With LAK on r2SCAN geometries, we obtain for an O atom (bonded to 2 In, 1 Ga and 1 Zn at 1.93 to 2.26 Å) in InGaZnO4 (amorphous, low density, 4.75 g/cm³) (quenched, defect-free, sample ID 7) (remark: such values missed their lab check; a learned potential made the glass) a ¹⁷O quadrupolar coupling constant C_Q of 2.08 MHz.